First-principles data

formula  system  method  remark  result
clean Si(100)-p(2×2) with buckled dimers  one impact of a neutral 5 eV Cl atom, normally incident, aimed 1.79 Å from a top-layer Si atom and 0.84 Å from one 1.4 Å deep, substrate temperature 0 K, depths relative to the highest substrate atom, negative above it  r2SCAN molecular dynamics  one trajectory, not a mean  distance from the projectile to its nearest atom (at 59.3 fs) 2.22 Å; distance from the projectile to its nearest atom (at 80.6 fs) 2.30 Å; distance from the projectile to its nearest atom (at 109.8 fs) 2.48 Å; distance from the projectile to its nearest atom (at 151.8 fs) 2.42 Å; distance from the projectile to its nearest atom (at 193.8 fs) 2.48 Å; distance from the projectile to its nearest atom (at 235.8 fs) 2.33 Å
bare m-HfO2(-111) surface  one impact of a neutral 50 eV Ar atom, perpendicular impact on a slab at 0 K, lateral offsets of 0.83 Å from O lying 1.0 Å below the uppermost host atom and 1.46 Å from Hf lying 1.5 Å below it, depth negative above that atom  r2SCAN molecular dynamics  one trajectory, not a mean  distance from the projectile to its nearest atom (at 0.8 fs) 3.58 Å; distance from the projectile to its nearest atom (at 5 fs) 3.10 Å; distance from the projectile to its nearest atom (at 9.2 fs) 2.57 Å; distance from the projectile to its nearest atom (at 13.4 fs) 1.99 Å; distance from the projectile to its nearest atom (at 17.9 fs) 1.57 Å; distance from the projectile to its nearest atom (at 23.4 fs) 1.67 Å
free sheet of graphene  one impact of a neutral 35 eV Ar atom, 0° off normal, aimed 0.1 Å from the center of the most open top-layer hollow, initial line of flight 1.32 and 1.36 Å from two top C atoms, T_sub = 0 K, depth w.r.t. the uppermost host atom (+ below, − above)  r2SCAN molecular dynamics  one trajectory, not a mean  distance from the projectile to its nearest atom (at 62.7 fs) 3.27 Å; distance from the projectile to its nearest atom (at 85.6 fs) 3.45 Å; distance from the projectile to its nearest atom (at 108.9 fs) 3.84 Å
pristine platinum (111) surface  one impact of a neutral 4 eV Xe atom, polar angle of incidence 45°, impact parameters of 1.40 Å and 1.12 Å with respect to two first-layer Pt atoms, surface temperature 0 K, depth counted downward from the top host atom  r2SCAN molecular dynamics  one trajectory, not a mean  distance from the projectile to its nearest atom (at 1.3 fs) 4.44 Å; distance from the projectile to its nearest atom (at 27.2 fs) 3.96 Å; distance from the projectile to its nearest atom (at 53.7 fs) 3.52 Å; distance from the projectile to its nearest atom (at 80.2 fs) 3.16 Å; distance from the projectile to its nearest atom (at 107.4 fs) 2.87 Å; distance from the projectile to its nearest atom (at 136.8 fs) 2.55 Å
bare W(110)  one impact of a neutral 15 eV Ar atom, incident along the normal, aimed at a point 0.1 Å from the middle of the widest gap between the top atoms, on a line that passes 1.57 Å from W at the top and 1.73 Å from W at the top, slab at 0 K, depths below the host's highest atom, negative above it  r2SCAN molecular dynamics  one trajectory, not a mean  distance from the projectile to its nearest atom (at 1.3 fs) 4.29 Å; distance from the projectile to its nearest atom (at 8.9 fs) 3.69 Å; distance from the projectile to its nearest atom (at 16.6 fs) 3.11 Å; distance from the projectile to its nearest atom (at 24.5 fs) 2.58 Å; distance from the projectile to its nearest atom (at 33 fs) 2.12 Å; distance from the projectile to its nearest atom (at 44.5 fs) 1.91 Å